DFT results

Formula; Space group; Case; Theory; Result
triclinic Mo3LaSr3O12; P-1, no. 2; -; HSE06; calculated bandgap energy 1.19 eV
tetragonal Ga3InN4; I-42m, no. 121; -; r2SCAN; ΔHf -0.48 eV atom⁻¹
UCo2B; Cmcm; -; r2SCAN; compression modulus 169 GPa
orthorhombic Fe6Ca5O14; Cmc21, no. 36; -; r2SCAN; compression modulus 91 GPa
orthorhombic Pt3Ge7Ru4O21; Cmc21, no. 36; spin-paired calculation; r2SCAN; "crystallographic density Dx 8.56 g/cm^3; E_coh per atom 4.92 eV atom⁻¹; electronic DOS g(EF) 0.114 per eV per atom"
triclinic Mo10MgAg6O33; P1, no. 1; -; r2SCAN+U; "shear modulus 19 GPa; Young modulus 50 GPa"
rhombohedral Al3FeC3; R3m, no. 160; -; r2SCAN; volume 11.4 Å³ per atom
tetragonal Cr3S4; I41/amd, no. 141; -; r2SCAN; "shear modulus 28 GPa; Young modulus 75 GPa"